| crystal | symmetry | system | functional | strain energy per atom [meV/atom] | stress along the uniaxial loading direction (positive for tension) [GPa] |
|---|---|---|---|---|---|
| L12 Pd3Ti | - | uniaxially strained by -3.6% along [111] | MACE-MPA-0 (machine-learned potential) | 18.61 | -11.00 |
| orthorhombic Sn3Pb4S7 | No. 44 | uniaxially strained by -3% along [100] | HSE12 | 7.839 | -2.326 |